DFT results

When LaGa₂ (space group No. 191) (same cell size and shape as LaCu₂) is calculated with PW91, the density of states N(E) averaged over approximately E_F ± 0.2 eV is 0.617 states/eV per atom and the average electron speed at the Fermi level is 4.397 10⁵ m/s.